Computed values

| compound | space group | case | functional | remark | result |
|---|---|---|---|---|---|
| rocksalt lithium fluoride | - | Se_F, 1/16 substitution | PBE | - | net μ_spin per cell 1 μB; largest atomic spin magnetic moment 0.669 μB |
| In₂SSe | R3m | - | PET-MAD-S 1.6+D3(BJ) (machine-learned potential) | - | elastic stiffness constant C44 10.19 GPa; Voigt-Reuss-Hill Poisson ratio ν_VRH 0.277 |
| zuktamrurite (iron diphosphide) | - | (010) face, 16.8 Å slab | HSEsol | doubtful: the step to a band edge, which was taken from another method's bands, may not hold here | valence band maximum below the vacuum level 5.86 eV |
| CdCl₄Zn | C2/m | two-dimensional structure, 2-layer | PBE+D3 | - | CBM depth below vacuum 3.93 eV |
| hexagonal diamond silicon(11-20) slab | - | 11.5 Å thick hydrogen-passivated film | PBEsol | - | valence band maximum below the vacuum level 4.61 eV |
| MnAl2O4 | I41/amd | - | PBE | - | calculated largest Eg near the Fermi energy 2.298 eV; calculated electronic gap between occupied and empty levels 2.298 eV |
| GeSi₆ | Cm | As_Ge (site 2 of 2), 1/6 substitution | r²SCAN | - | lattice parameter a 6.700 angstrom; b lattice parameter 3.863 angstrom; c lattice constant 22.18 angstrom; average distance from the impurity site to the 4 nearest atoms 2.421 angstrom; change in cell volume per atom -0.223 % |
| AgInLiPd | F-43m | - | PBE | doubtful: it includes the strain energy of another functional's geometry | enthalpy of formation -0.38 eV/atom |
| Ba4In2S5Te2 | P4/mbm | - | PET-OMat-S (machine-learned potential) | - | volume per atom 31.2 Å^3/atom |
| fluorite-type PtSn₂ | - | - | PBE | - | mean density of states in a window of roughly ±0.2 eV centred on EF 0.343 states/eV per atom; Fermi-surface average of vF 8.877 10⁵ m/s |
| cobalt(II) fluoride | P4₂/mnm | Fe_Co, 1/8 substitution | PBE | - | lattice parameter a 4.738 angstrom; c lattice constant 3.230 angstrom; average distance from the impurity site to the 6 nearest atoms 2.069 angstrom; change in cell volume per atom 0.447 % |
| GaSeTeTl | R3m | two-dimensional structure, 2-layer | PBE+D3(BJ) | - | mean density of states in a window of roughly ±0.2 eV centred on EF 0.111 states/eV per atom |